Simulation summary

| formula | space group | experiment | method | result |
|---|---|---|---|---|
| AuTeI | P21/c | optical gap = 0.9 eV (approximate value, spectral reflectance) | HSE06 hybrid DFT | calculated E$_g$ (direct) 1.21 eV |
| tellurium trioxide | R$\bar{3}$c | - | r2SCAN meta-GGA | splitting between the top two valence bands at the VBM 0.10 eV; minimum interband spacing to the next-higher band over near-edge electron states 4.98 eV; minimum VB1–VB2 splitting over states near the VBM 0.00 eV; abs(E$_c$↑ − E$_c$↓) 0.00 eV; energy separation between the VBM and the opposite-spin valence band edge 0.00 eV |